First-principles data

r2SCAN predicts that orthorhombic Cu2O3 in Fdd2, #43 has a ρ of 5.93 g/cm³ and an E_coh of 3.81 eV per atom.